Simulation summary

Task: estimate the DFT-r2SCAN result for an O atom (bonded to 2 In and 1 Ga; 2.93 Å from the defect) at interstitial H (charge -1; as H on metal; nearest metals Zn at 1.6 Å, Ga at 1.8 Å, In at 3.1 Å, In at 3.3 Å and In at 3.3 Å) in amorphous In-Ga-Zn oxide (In:Ga:Zn = 3:1:1) (remark: such values missed their lab check; a learned potential made the glass; usually not the lowest form at this charge).
Answer: ¹⁷O C_Q 5.56 MHz and electric field gradient asymmetry parameter 0.22

Task: estimate the LAK on r2SCAN geometries result for an O atom (bonded to 1 In and 2 Ga at 1.84 to 2.23 Å) in amorphous InGaZnO_x (In/Ga/Zn molar ratio 2/3/1) (pristine, quenched model 6) (remark: such values missed their lab check; a learned potential made the glass).
Answer: ¹⁷O C_Q 5.23 MHz

Q: What does LAK on r2SCAN geometries give for an O atom (bonded to 1 In and 2 Ga; 2.58 Å from the defect) at interstitial H (charge -1; as H on metal; nearest metals In at 1.8 Å, In at 2.0 Å, Ga at 2.7 Å, Ga at 2.9 Å and Ga at 3.0 Å) in amorphous oxide of In and Ga in the atomic ratio 1:2 (remark: such values missed their lab check; a learned potential made the glass; usually not the lowest form at this charge)?
A: The ¹⁷O C_Q is -4.68 MHz.

Task: estimate the DFT-r2SCAN result for an O atom (bonded to 1 In and 2 Ga; 2.54 Å from the defect) at an O vacancy with one H 3.3 Å away (charge -1; as H on metal; the missing O was bonded to 1 In and 2 Ga; the metals nearest to the vacant site are In at 1.5 Å, Ga at 1.7 Å, Ga at 2.7 Å, Ga at 3.5 Å and In at 3.7 Å) in amorphous In-Ga oxide (In:Ga = 1:1) (remark: such values missed their lab check; a learned potential made the glass; metals trap two of the electrons, and in HSE06 such forms are almost never as stable as charge +1).
Answer: ¹⁷O C_Q 5.45 MHz and electric field gradient asymmetry parameter 0.48

Q: What does HSE06 on r2SCAN geometries give for an O atom (of a hydroxyl; neighbours In at 2.14 Å (which has 5 O), In at 2.17 Å (6 O); H at 0.966 Å; 0.97 Å from the defect) at interstitial H (charge +1; as a hydroxyl; nearest metals In at 2.8 Å, Zn at 2.8 Å, In at 2.9 Å, Ga at 3.4 Å and In at 3.7 Å) in amorphous In-Ga-Zn oxide (In:Ga:Zn = 10:1:1) (remark: such values missed their lab check; a learned potential made the glass; includes a lasting rearrangement of the glass; the sign means little, as η is near 1)?
A: The ¹⁷O C_Q is -7.11 MHz and the electric field gradient asymmetry parameter is 0.94.

Task: estimate the HSE06 on r2SCAN geometries result for an O atom (bonded to 1 Ga and 2 Zn; 3.44 Å from the defect) at an O vacancy (charge 0; the missing O was bonded to 2 Ga and 1 Zn; nearest metals Ga at 1.6 Å, Zn at 1.8 Å, Ga at 2.3 Å, Ga at 2.5 Å and Zn at 3.4 Å) in amorphous oxide of Ga and Zn in the atomic ratio 2:1 (remark: such values missed their lab check; a learned potential made the glass).
Answer: ¹⁷O C_Q 4.66 MHz

Q: What does DFT-r2SCAN give for an O atom (bonded to 4 Zn; 2.72 Å from the defect) at interstitial H (charge -1; as H on metal; nearest metals Zn at 1.7 Å, Zn at 1.8 Å, Zn at 2.7 Å, Zn at 3.0 Å and Zn at 3.3 Å) in amorphous oxide of Ga and Zn in the atomic ratio 1:2 (remark: such values missed their lab check; a learned potential made the glass; usually not the lowest form at this charge; includes a lasting rearrangement of the glass)?
A: The ¹⁷O C_Q is 2.52 MHz and the electric field gradient asymmetry parameter is 0.63.

Q: What does LAK on r2SCAN geometries give for an O atom (bonded to 1 In and 2 Ga; 3.00 Å from the defect) at an O vacancy holding one H (charge -1; as H on metal; the missing O was bonded to 1 In, 1 Ga and 1 Zn; nearest metals Ga at 1.5 Å, Zn at 1.7 Å, In at 2.3 Å, Zn at 3.0 Å and Zn at 3.3 Å) in a-InGaZnO₄ at a low density of 5.24 g/cm³ (remark: such values missed their lab check; a learned potential made the glass; it may ionize in a larger cell; metals trap two of the electrons, and in HSE06 such forms are almost never as stable as charge +1)?
A: The ¹⁷O C_Q is 4.71 MHz.